First-principles data

* Ta(CH3O)* dissociation to Ta* + CH3O* over Al-terminated Al3Ta(110): rev-vdW-DF2 (remark: this method missed its lab check) reaction barrier measured from the adsorbed reactant 1.00 eV
* decomposition of adsorbed RuO(acac) to adsorbed Ru(acac) and an adsorbed O atom on Ru(10-15), acac: acetylacetonate: optB88-vdW//rev-vdW-DF2 (remark: the same calculation in rev-vdW-DF2 missed its lab check) reaction barrier measured from the adsorbed reactant 0.66 eV
* AlFI3* -> AlI3* + F* on γ-TiAl(110) with Al termination: r2SCAN+rVV10//rev-vdW-DF2 (remark: the same calculation in rev-vdW-DF2 missed its lab check; the path may rise further; only an estimate, as no saddle converged; the slab's lower magnetic state isn't used; a reactant or product has no intact minimum; further bonds break past the saddle) reaction barrier measured from the adsorbed reactant 0.95 eV
* the reaction NH3* → NH2* + H* on Ir(111) precovered with 7.8 NH per nm², 1.03 nm² cell: RPBE//rev-vdW-DF2 (remark: the reactant is unbound in this method, so this means little) reaction barrier measured from the adsorbed reactant 1.25 eV